Calculated properties

monoclinic InGaSe<sub>3</sub> (space group P2<sub>1</sub>/m), Cd replacing In (Cd<sub>In</sub>), 1 in 8 by optPBE-vdW => ΔE<sub>sub</sub> 0.66 eV
Sn2Mo2S7Te (space group Cm), N substituting for S (site 4 of 5), 1 in 28 by DFT-HSE06 => ΔE<sub>sub</sub> 1.49 eV
Sc3HfC2Sb2 (space group P3m1), (11-20) surface, 6.7 Å film by DFT-PBEsol => average DOS within approximately ±0.2 eV of the Fermi level 0.416 states/eV per atom
cubic IrAsTe (space group P2<sub>1</sub>3), (001) surface, 12.3 Å film by r2SCAN+rVV10 => surface energy 1.41 J m-2
HgZnO2 (space group R-3m), (11-20) surface, 9.6 Å film by DFT-HSE06 => calculated min. direct gap 2.758 eV
Pb3SnO (space group Pm-3m) by DFT-r2SCAN => average DOS within approximately ±0.4 eV of the Fermi level 0.266 states/eV per atom
orthorhombic Na<sub>3</sub>NpO<sub>4</sub> (space group Fmmm), F replacing O (F<sub>O</sub>) (site 2 of 3), 1 in 16 by DFT-PBEsol => ΔE<sub>sub</sub> -0.17 eV
Sr2CoNbO6 (space group Fm-3m), S substituting for O, 1 in 24 by DFT-HSE06 => calculated widest gap in the density of states around E<sub>F</sub> 2.753 eV, calculated HOMO-LUMO gap 2.753 eV
triclinic Cs<sub>4</sub>IrS<sub>3</sub>O (space group P1) by DFT-HSE06 (remark: not the ground state) => calculated bandgap 1.08 eV
Ba2CaScTi2O9 (space group P-3m1) by SevenNet-0 (machine-learned potential) => elastic modulus C<sub>44</sub> 61.97 GPa, maximum phonon frequency at Γ (simulation cell) 714.0 1/cm, ν<sub>VRH</sub> 0.288, longitudinal wave speed c<sub>L</sub> in a polycrystal 6.888 km/s, S-wave velocity of the polycrystalline material 3.760 km/s, Debye temperature Θ<sub>D</sub> from the average sound velocity 527.7 K
cubic Y<sub>4</sub>Si<sub>3</sub> (space group I-43d), neutral O at an interstitial site (O<sub>i</sub>), 28-atom cell by DFT-PBEsol (remark: doubtful: the average over energy may be far from the value at the Fermi level itself, and can even change the other way) => average DOS within approximately ±0.4 eV of the Fermi level 0.409 states/eV per atom
orthorhombic YCuO<sub>3</sub> (space group Pnma) by MACE-MPA-0 (machine-learned potential) => cell volume per atom 11.7 Å3/atom
monoclinic Mg<sub>2</sub>RhAl<sub>4</sub>Ge<sub>2</sub> (space group C2/m), Sn replacing Al (Sn<sub>Al</sub>), 1 in 16 by MS-PBEl => average DOS within approximately ±0.4 eV of the Fermi level 0.261 states/eV per atom
hexagonal Au<sub>2</sub>Sn<sub>3</sub> (space group P6<sub>3</sub>/mmc), neutral Au vacancy (V<sub>Au</sub>), 40-atom cell by DFT-r2SCAN => mean outward relaxation of the nearest neighbours around the defect -0.156 Å, maximum displacement of a host atom from its unrelaxed position 0.270 Å
cubic Cr<sub>3</sub>Si (space group Pm-3n), In replacing Cr (In<sub>Cr</sub>), 1 in 24 by rMS-RPBEl => average DOS within approximately ±0.4 eV of the Fermi level 0.719 states/eV per atom
tetragonal U<sub>2</sub>N<sub>2</sub>Te (space group I4/mmm) by HISS => maximum atom-resolved spin moment 1.565 Bohr magnetons
tetragonal Mg<sub>6</sub>CdZnS<sub>8</sub> (space group P4/mmm), neutral Mg vacancy (V<sub>Mg</sub>) (site 2 of 3), 32-atom cell by RS-DDH (remark: doubtful: the moment doesn't fit the electron count, so bands are partly filled on this k-mesh) => calculated widest gap in the density of states around E<sub>F</sub> 0.895 eV, calculated HOMO-LUMO gap 0.000 eV, total spin moment per cell 1.003 Bohr magnetons, maximum atom-resolved spin moment 0.098 Bohr magnetons
tetragonal Hf<sub>3</sub>Au<sub>5</sub> (space group P4/mmm) by r2SCAN+rVV10 (remark: doubtful: it includes the strain energy of another functional's geometry) => ΔE<sub>f</sub> -0.57 eV per atom
hexagonal BaCu<sub>2</sub>Al<sub>3</sub> (space group P6/mmm), neutral Cu vacancy (V<sub>Cu</sub>), 36-atom cell, from the pure elements by DFT-r2SCAN => ΔE<sub>f</sub> 0.82 eV
tetragonal CoPd<sub>2</sub> (space group I4/mmm), (001) surface, 11.1 Å film by DFT-r2SCAN => average nearest-neighbor distance 2.605 Å, separation of the film's two opposite outermost atomic planes 9.186 Å, minimum distance between any two atoms 2.591 Å
cubic LuF<sub>3</sub> (space group Pm-3m), neutral Cu at an interstitial site (Cu<sub>i</sub>), 32-atom cell, Lu-rich by r2SCAN+D3(BJ) (remark: doubtful: it includes the strain energy of another functional's geometry) => ΔE<sub>f</sub> 3.80 eV
rhombohedral LiSbF<sub>6</sub> (space group R-3), Hg replacing Li (Hg<sub>Li</sub>), 1 in 4 by GW (G₀W₀@r2SCAN) => calculated widest gap in the density of states around E<sub>F</sub> 4.093 eV, calculated HOMO-LUMO gap 2.731 eV
monoclinic Co<sub>3</sub>In<sub>2</sub>O<sub>8</sub> (space group C2/m) by DFT (LDA) (remark: doubtful: the smearing may have much effect on the result) => maximum atom-resolved spin moment 0.369 Bohr magnetons
monoclinic Nb<sub>6</sub>Mo<sub>5</sub>Co (space group C2/m) by DFT-r2SCAN => average DOS within approximately ±0.4 eV of the Fermi level 0.636 states/eV per atom